Au1 Co1 In3 (space group P3m1, No. 156), (11-20) surface plane, 9.0 Å film
functional: r²SCAN
near-Fermi-level density of states (DOS, window half-width ≈ 0.2 eV): 0.520 states/eV per atom

Ge2 Mn1 Sc2 (space group P4/mbm, No. 127), (100) surface plane, 13.0 Å film
functional: HISS
remark: not the ground state; doubtful: it includes the strain energy of another functional's geometry
specific surface energy: 1.56 J/m^2

Au5 Y1 (space group F-43m, No. 216), nickel on the gold site (Ni_Au) (6-fold site), 20% Ni
functional: HSE
near-Fermi-level density of states (DOS, window half-width ≈ 0.4 eV): 0.407 states/eV per atom

Hf1 Mg1 Sb1 (space group P4/nmm, No. 129), (001) surface plane, 22.0 Å film
functional: HSE
workfunction: 3.90 eV

Bi2 Ni3 Se2 (space group I213, No. 199), tellurium on the selenium site (Te_Se), 1 in 8
functional: r²SCAN
near-Fermi-level density of states (DOS, window half-width ≈ 0.4 eV): 0.335 states/eV per atom

Pt3 Se10 Zr2 (space group P-3m1, No. 164)
functional: HSE06+D3(BJ)
near-Fermi-level density of states (DOS, window half-width ≈ 0.4 eV): 0.087 states/eV per atom

PuRu2Si2 (space group I4/mmm)
functional: HSE
net spin moment: 1.02 μB/atom

Ge5 La8 Pt1 (space group I-4, No. 82), neutral germanium monovacancy (V_Ge) (site 2 of 2), 28-atom cell
functional: r²SCAN
avg. 1NN radial relaxation around the defect (+ outward, − inward): 0.065 angstrom
maximum host-atom displacement: 0.224 angstrom

WTe2 (tungsten(IV) telluride) (space group P-6m2, No. 187), two-dimensional (2D) nanosheet, 2 layers
functional: rVV10
cleaving energy: 0.47 J/m^2

Mg2Cd4Se5Te (space group P1), P substituting for Se (site 5 of 5), 1 in 20
functional: SG4
remark: doubtful: it includes the strain energy of another functional's geometry
substitution energy E_sub: 2.32 eV

Rb2CuAuCl2Br4 (space group I4/mmm), (100) surface, 11.1 Å film
functional: r²SCAN
avg. NN distance r_NN: 2.611 angstrom
film thickness (nucleus to nucleus): 10.95 angstrom
shortest interatomic contact: 2.134 angstrom

Ge1 Si1 Ti10 (space group C2/m, No. 12)
functional: PET-OMAD-S (machine-learned potential)
ΔH_f: -0.30 eV per atom